Formula & Space group & Case & Theory & Result \\
\hline
intermetallic Y2ZnInAl & P21/m, monoclinic & - & r²SCAN & heat of formation -0.48 eV per atom \\
palladium copper germanide Pd6Cu5Ge & Cmmm, orthorhombic & - & r²SCAN & elastic constant C11 282 GPa; elastic constant C12 83.4 GPa; elastic constant C13 158 GPa; elastic constant C22 276 GPa; elastic constant C23 160 GPa; elastic constant C33 205 GPa \\
calcium gold tin sulfide CaAu2SnS4 & I222, orthorhombic & 119Sn Mössbauer spectrum & r2SCAN+rVV10 & isomer shift (IS) at the Sn site relative to CaSnO3 or SnO2 1.46 mm/s; quadrupole splitting ΔE_Q of Sn 0.34 mm/s; V_zz(Sn) -3.95 ×10²¹ V/m²; η_Q(Sn) 0.57 \\
SbClF3 & Pm, monoclinic & - & r2SCAN+rVV10 & mean atomic volume 18.6 Å³ per atom \\